First-principles data

We ran r²SCAN+rVV10 on ordered Cs₀.₅K₀.₅MgP (space group P4mm, no. 99) and found that its hull distance is 16 meV/atom, its E_coh is 2.87 eV per atom and its density is 2.91 g cm⁻³.